Computed values

At the GFN1-xTB (tight binding) level, AlGa3P2As2 (Pm) shows an alloy formation enthalpy from the Pmc21 parent compounds Al2PAs and Ga2PAs of -25.98 meV per atom.